Computed values

With HSE, we obtain for an O vacancy with added 2 H near the interface of nitrided SiO2 on the polar faces of 4H-SiC (0.9 Å into the amorphous SiO2 from interface 1, the Si face, (0001), of 4H-SiC against nitrided SiO2) (remark: one site in one model; shallow levels aren't counted) a stable charge with the Fermi level at the VBM of 4H-SiC of 2 e and a stable charge with the Fermi level at the CBM of 4H-SiC of 0.00 e.